Computed values

MgGa2GeN4 [Pmn21], (210) surface
functional: band alignment in G0W0 (on r2SCAN's bands)
ionisation energy by G0W0: 7.04 eV
electron affinity by G0W0: 3.03 eV